DFT results

FeS in P4/nmm, +0.8% biaxial strain in the (001) plane by PBE+D3(BJ) => lattice strain Δd/d_0 of the (001) planes -1.059 %